Formula, Symmetry, Functional, Remark, Formation energy [eV/atom], measured
LiPd2Sn, Fm-3m, BLYP, -, -0.58, -
SiSn, C2/c, PET-OMAD-S (machine-learned potential), -, 0.15, -
Sn3Ge2, P4/mbm, DFT-PBEsol, doubtful: it includes the strain energy of another functional's geometry, 0.13, -
6H-SiC, P63mc, DFT (LDA), -, -0.28, "formation enthalpy -65.2 kJ/mol (6H, 298 K)"